{"formula": "monoclinic Ga6P4SbAs", "sg": "Pm", "case": "(001) in-plane biaxial strain of -2.4%", "xc": "GFN1-xTB (tight binding)", "atomic volume [Å³/atom]": 22.9}